First-principles data

PBEsol+DMFT run on C1 Hf1 N1 Nb1 in #160 finished: maximum dynamically screened moment of a d shell in the paramagnetic state = 0.086 Bohr magnetons, largest equal-time local magnetic moment of any d shell = 1.644 Bohr magnetons, quasiparticle mass enhancement = 1.065
PBEsol+DMFT run on ordered Mo0.5W0.5Pt4 in #83 finished: maximum dynamically screened moment of a d shell in the paramagnetic state = 0.146 Bohr magnetons, largest equal-time local magnetic moment of any d shell = 1.800 Bohr magnetons, quasiparticle mass enhancement = 1.022
PBEsol+DMFT run on B2 Fe1 In1 O6 in #148, +1% strain applied along the [11-20] axis (remark: not the ground state) finished: maximum dynamically screened moment of a d shell in the paramagnetic state = 4.739 Bohr magnetons, largest equal-time local magnetic moment of any d shell = 4.762 Bohr magnetons
PBEsol+DMFT run on calcium rhodium arsenide (Ca2Rh3As) in #166 finished: maximum dynamically screened moment of a d shell in the paramagnetic state = 0.044 Bohr magnetons, largest equal-time local magnetic moment of any d shell = 1.089 Bohr magnetons, quasiparticle mass enhancement = 1.117
PBEsol+DMFT run on ε-titanium monoxide finished: maximum dynamically screened moment of a d shell in the paramagnetic state = 0.048 Bohr magnetons, largest equal-time local magnetic moment of any d shell = 1.476 Bohr magnetons, quasiparticle mass enhancement = 1.218
PBEsol+DMFT run on L10 CoPt in #123, -2% strain applied along the [001] axis finished: maximum dynamically screened moment of a d shell in the paramagnetic state = 1.354 Bohr magnetons, largest equal-time local magnetic moment of any d shell = 1.828 Bohr magnetons, quasiparticle mass enhancement = 3.111
PBEsol+DMFT run on YZr2Ni in P4mm finished: maximum dynamically screened moment of a d shell in the paramagnetic state = 0.060 Bohr magnetons, largest equal-time local magnetic moment of any d shell = 1.022 Bohr magnetons, quasiparticle mass enhancement = 1.054
PBEsol+DMFT run on Rb2CuBr3Cl in Amm2, on the lattice of Rb2AgBr3Cl finished: maximum dynamically screened moment of a d shell in the paramagnetic state = 0.066 Bohr magnetons, largest equal-time local magnetic moment of any d shell = 0.365 Bohr magnetons, quasiparticle mass enhancement = 1.024
PBEsol+DMFT run on Sc-Nb-Mo-Ga compound ScNbMoGa in #99 finished: maximum dynamically screened moment of a d shell in the paramagnetic state = 0.104 Bohr magnetons, largest equal-time local magnetic moment of any d shell = 1.736 Bohr magnetons, quasiparticle mass enhancement = 1.085
PBEsol+DMFT run on Mn3CoNi2 in P4/mmm finished: maximum dynamically screened moment of a d shell in the paramagnetic state = 3.525 Bohr magnetons, largest equal-time local magnetic moment of any d shell = 3.680 Bohr magnetons
PBEsol+DMFT run on W2V3C5 in P-6m2 finished: maximum dynamically screened moment of a d shell in the paramagnetic state = 0.257 Bohr magnetons, largest equal-time local magnetic moment of any d shell = 1.751 Bohr magnetons, quasiparticle mass enhancement = 1.212
PBEsol+DMFT run on ruthenium aluminum germanide (Ru4Al3Ge) in #123, in the Fe4Al3Ge lattice finished: maximum dynamically screened moment of a d shell in the paramagnetic state = 0.104 Bohr magnetons, largest equal-time local magnetic moment of any d shell = 1.364 Bohr magnetons, quasiparticle mass enhancement = 1.133